When the surface reaction CH₃OH(ads) + Br(ads) → CH₃O(ads) + HBr(ads) on Mo(321) is calculated with harmonic transition-state theory on RPBE//rev-vdW-DF2, the base-10 logarithm of the per-site forward rate constant in s⁻¹ at 200 °C and unit coverages is 0.6, the base-10 logarithm of the per-site forward rate constant in s⁻¹ at 300 °C and unit coverages is 2.8, the base-10 logarithm of the per-site forward rate constant in s⁻¹ at 400 °C and unit coverages is 4.3 and the log10 of the reverse reaction rate per site in s⁻¹ at unit coverages and 300 °C is 10.8.

When CH₂C(C)C(C)CHCHCC* → CH₂C(C)C(C)CHCHC* + C* on Ru(0001) is calculated with harmonic transition-state theory on optB88-vdW//rev-vdW-DF2 (remark: the same calculation in rev-vdW-DF2 missed its lab check on barriers), the log₁₀ of the forward rate constant k_f (s⁻¹) at 200 °C is 2.3, the log₁₀ of the forward rate constant k_f (s⁻¹) at 300 °C is 4.1, the log₁₀ of the forward rate constant k_f (s⁻¹) at 400 °C is 5.4 and the log10 of the reverse reaction rate per site in s⁻¹ at unit coverages and 300 °C is -1.0.